First-principles data

We ran r²SCAN+rVV10 on a freestanding (010)-oriented monoclinic Hf₀.₅Zr₀.₅O₂ (P21/c) thin film with a thickness of 5 cation layers (Hf and Zr in alternate planes, bare) (remark: not checked against measurements; it may have no barrier to the lower form; only metastable) and found that its magnitude of the lateral cation–anion polar displacement at the film's mid-thickness is 0.043 Å and its magnitude of the out-of-plane cation–anion polar displacement at the film center is 0.015 Å.
When a free-standing (011) film of 5 cation layers cut from non-polar orthorhombic (Pbcn) ZrO2 (indexed on a 5.0 × 5.6 × 5.2 Å cell, bare) is calculated with r²SCAN+rVV10 (remark: not checked against measurements; the Pbcn crystal isn't quite a minimum; it may have no barrier to the lower form; only metastable), the magnitude of the lateral cation–anion polar displacement at the film's mid-thickness is 0.052 Å and the magnitude of the out-of-plane cation–anion polar displacement at the film center is 0.000 Å.